wurtzite zinc oxide [P6_3mc, hexagonal], N dopant on an O site, charge +2, spin 1/2, about Cs symmetry, nucleus: Zn with 4 O at 1.97 to 1.99 Å, 5.01 Å from the atom with the most spin, mean of 2 alike / DFT-HSE06 (remark: this charge is never the stable one; the isotropic part lacks core polarization) / ⁶⁷Zn HFC tensor eigenvalue of least magnitude 0.74 MHz / middle ⁶⁷Zn A-tensor principal value (ordered by magnitude) 0.85 MHz / ⁶⁷Zn A-tensor principal value (largest by magnitude) 1.28 MHz